Calculated properties

## Mn4VN5 (I4/m)
r²SCAN results
G: 124 GPa
elastic modulus: 315 GPa

## AlBa4Se5 (P-1)
r2SCAN+rVV10 results
magnetic moment: 0.00 μB/atom

## AlIrO3 (P63/mmc), (10-16) surface
r²SCAN results
remark: may be polar
E_surf: 2.33 J/m^2

## Mn2Ni11O13 (P-1), neutral vacant Ni site (VNi)
r2SCAN+U results
total magnetic moment change ΔM upon vacancy formation: 0.00 μ_B